{"formula": "CoNiP", "sg": "P4/nmm", "case": "-3% biaxial strain in the (100) plane", "xc": "DFT-LDA", "remark": "doubtful: the average over energy may be far from the value at the Fermi level itself, and can even change the other way", "electronic density of states near the Fermi level (within about 0.2 eV) [states/eV per atom]": 0.203}